## Hf0.367Zr0.633S3 in P21/m, random alloy
r²SCAN+rVV10 results
mixing energy: 0.1 meV/atom
interaction parameter: 0.002 eV per shared site
density: 4.38 g/cm³
volume above Vegard's law: 0.2 %

## InTa0.9Nb0.1O4 in P2/c, random alloy
r2SCAN results
mixing energy: 0.0 meV/atom
interaction parameter: -0.002 eV per shared site
density: 8.03 g/cm³
volume above Vegard's law: 0.0 %

## Cu2Zn0.75Mn0.25SiS4 in Pmn21, randomly substituted solid solution
r2SCAN results
mixing energy: 0.4 meV/atom
interaction parameter: 0.018 eV per shared site
net spin moment: 0.00 μB/atom
density: 3.99 g/cm³
volume above Vegard's law: 0.0 %

## Ag0.65Cu0.35GaTe2 in I-42d, randomly substituted solid solution
r²SCAN+rVV10 results
mixing energy: 5.7 meV/atom
interaction parameter: 0.100 eV per shared site
density: 5.98 g/cm³
volume above Vegard's law: 0.0 %